DFT results

- Pb2TiSnO6 [Pmm2], (001) in-plane biaxial strain of -0.75%: GGA-PBEsol lattice constant a 3.968 Å, lattice constant b 7.876 Å, lattice constant c 4.191 Å, density 8.583 g/cm³, mean distance to the nearest neighbour 2.044 Å, shortest distance from Ti to its first shell of neighbours 1.772 Å